TiBr4 on N/Ti-terminated TiN(100) by detailed balance with unit sticking on optB88-vdW//rev-vdW-DF2 (remark: the same calculation in rev-vdW-DF2 missed its lab check on binding energies) -> log10 of the desorption rate constant in s⁻¹ (200 °C) -23.1, log10 of the desorption rate constant in s⁻¹ (300 °C) -16.0, log10 of the desorption rate constant in s⁻¹ (400 °C) -11.0
wurtzite GaN, W interstitial, total magnetic moment 2 μB for q = +2 and 1 μB for q = +1, metastable configuration at q = +1 by DD-r²SCAN + one-dimensional multiphonon theory with HSE06 coupling (remark: from an extrapolated curve; near or past the s-wave limit, so it only shows fast capture; such values missed their lab check badly, and real capture can be far faster) -> direct multiphonon capture cross-section at 300 K (electron capture at charge +2) 1.2e-12 cm²
gas-phase electron-impact dissociative ionization e + SiFI2 → SiI2⁺ + F + 2e by PBE0-D3(BJ)//ωB97X-D3(BJ) (remark: not checked against measurements) -> thermochemical threshold energy at 0 K 13.25 eV
clean Ru(0001) surface versus an a-SiO2 surface with 4.1 OH groups per nm², initial uptake of tricarbonyl(trimethylenemethane)ruthenium after the inhibitor butanal (100 Pa; a layer with a one-molecule gap in each cell wherever it stays), precursor pressure of 10 Pa by transition-state theory on r²SCAN+rVV10 (no better than guessing on published processes) (remark: this method missed its lab check on sticking probabilities; first steps on ideal surfaces, not a film's selectivity; one patch of a glass that a learned potential made; the limits are for a further step that takes 1 s or no time; the reference surface relaxed to a lower form; the slab has a lower form; this approach missed its lab check on selectivity; uptake on Ru(0001) is rough) -> lower limit of log10 of the uptake rate on Ru(0001) over that on SiO2 (250 °C) 6.5, lower limit of log10 of the uptake rate on Ru(0001) over that on SiO2 (350 °C) 5.8, upper limit of log10 of the uptake rate on Ru(0001) over that on SiO2 (250 °C) 8.0, upper limit of log10 of the uptake rate on Ru(0001) over that on SiO2 (350 °C) 9.1
bare platinum(111), reaction Ru(tmm)(CO)3 → Ru(tmm)(CO)2* + CO* (Ru(tmm)(CO)3 = tricarbonyl(trimethylenemethane)ruthenium) at a full inhibitor layer of acetylacetone (enol) (bound by Hacac → C5H7O2* + ½ H2; 2.4 per nm²), 1.67 nm² of surface per supercell by r²SCAN+rVV10 (remark: not checked against measurements; a higher saddle may lie on the way; from a constrained structure, not a true saddle) -> transition-state energy (relative to the separated reactants) 1.93 eV, activation barrier (from the adsorbed state) 2.62 eV, shift of the transition-state energy by the inhibitor (inhibited less uninhibited surface, each at its best site) 5.63 eV
α-N4Si3 [P31c], N-site Br, substitutional on Wyckoff site 6c, surrounded by 3 silicon atoms at a mean 1.73 Å, atoms taken from and returned to the pure elements by HSE06 (remark: not checked against measurements) -> formation energy with Fermi level at valence band top (charge -3) 20.90 eV, formation energy with Fermi level at valence band top (charge -4) 26.90 eV
NiAl(110) with 1.1 Br per nm² on its terrace, etch step *AlBr + *Br → AlBr2(g) (the Al is an adatom, and takes Br from the terrace), 0.92 nm² cell by r²SCAN+rVV10 (remark: not checked against measurements) -> reaction energy (to the adsorbed products, before desorption) -0.11 eV
[1-10] Σ3 asymmetric tilt GB of face-centered cubic Al, boundary plane (55-4)/(-1-18) by r²SCAN + Landauer transport (remark: this method missed its lab check) -> specific resistance 0.236 fΩ m², mean electron reflection probability (incident from the (55-4) grain) 23.5 %, mean electron reflection probability (incident from the (-1-18) grain) 26.9 %, Landauer conductance per area 1.067 ×10¹⁵ S/m²